ZrTi2N3 [No. 187] by DFT (r2SCAN) -> formation energy -1.8 eV per atom
HfTaGaC [No. 164] by DFT (r2SCAN) -> formation energy -0.7 eV per atom
Sr4Sn2SiGe3 [Cm] by PET-OMat-S (machine-learned potential) -> formation energy -0.5 eV per atom
HfAu2Cu [No. 123] by PET-OMat-S (machine-learned potential) -> formation energy -0.3 eV per atom
Ti2Pt [No. 139] by MACE-MPA-0 (machine-learned potential) -> formation energy -0.7 eV per atom
Mg4IrPtSi2 [No. 187] by vdW-DF-cx (remark: doubtful: it includes the strain energy of another functional's geometry) -> formation energy -0.6 eV per atom
RhCu [No. 141] by SevenNet-l3i5 (machine-learned potential) -> formation energy 0.1 eV per atom
CoNiGe4 [No. 166] by MACE-MPA-0 (machine-learned potential) -> formation energy -0.2 eV per atom